DFT results

Mo3CrB4 (Amm2)
functional: r2SCAN+SOC
magnetocrystalline anisotropy K: 0.031 MJ/m³
magnetic anisotropy energy (MAE): 0.016 meV per magnetic atom

Mo13Cr3 (Amm2, no. 38)
functional: r2SCAN+SOC
magnetocrystalline anisotropy K: 0.015 MJ/m³
magnetic anisotropy energy (MAE): 0.0075 meV per magnetic atom

Cr4GeSe8 (R-3m, no. 166)
functional: r2SCAN+SOC
magnetocrystalline anisotropy K: -1.75 MJ/m³
magnetic anisotropy energy (MAE): -0.78 meV per magnetic atom

CsFe3(SeO3)2F6 (P-3m1, no. 164)
functional: r2SCAN+SOC
magnetocrystalline anisotropy K: -0.049 MJ/m³
magnetic anisotropy energy (MAE): -0.028 meV per magnetic atom

Cr2NiRh (P4/mmm, no. 123)
functional: r2SCAN+SOC
magnetocrystalline anisotropy K: -0.58 MJ/m³
magnetic anisotropy energy (MAE): -0.091 meV per magnetic atom

Li2VF4 (Imma, no. 74)
functional: r2SCAN+SOC
magnetocrystalline anisotropy K: 0.0077 MJ/m³
magnetic anisotropy energy (MAE): 0.0036 meV per magnetic atom

Na4Fe2O5 (P21/c, no. 14)
functional: r2SCAN+SOC
magnetocrystalline anisotropy K: 0.069 MJ/m³

HfMnAs2 (P-6m2, no. 187)
functional: r2SCAN+SOC
magnetocrystalline anisotropy K: -0.31 MJ/m³
magnetic anisotropy energy (MAE): -0.15 meV per magnetic atom

CaTcO3 (Pnma, no. 62)
functional: r2SCAN+SOC
magnetocrystalline anisotropy K: 0.056 MJ/m³
magnetic anisotropy energy (MAE): 0.020 meV per magnetic atom

Pd12Pt3Zn (P4/mmm, no. 123)
functional: r2SCAN+SOC
magnetocrystalline anisotropy K: -0.78 MJ/m³
magnetic anisotropy energy (MAE): -0.077 meV per magnetic atom

Mn4NiPt5 (Pmmm, no. 47)
functional: r2SCAN+SOC
magnetocrystalline anisotropy K: 4.49 MJ/m³
magnetic anisotropy energy (MAE): 0.80 meV per magnetic atom

CaMnFeGe2 (I-4m2, no. 119)
functional: r2SCAN+SOC
magnetocrystalline anisotropy K: 0.51 MJ/m³
magnetic anisotropy energy (MAE): 0.14 meV per magnetic atom